Calculated properties

| crystal | space group | functional | magnitude of the N quadrupole coupling constant [MHz] | highest N NQR frequency [MHz] |
|---|---|---|---|---|
| Hf2 N1 Ni1 | #63 | DFT-r2SCAN | 1.26 | 0.986 |